Computed values

Formula & Case & Method & r2SCAN+rVV10 work of adhesion W_ad with Cu(111) [J/m²] & Wetting ratio with the copper (111) surface calculated using r2SCAN with the rVV10 van der Waals correction \\
\hline
hexagonal Ti5Si3 & partner: Cu(111) & r²SCAN+rVV10 & 3.10 & 0.83 \\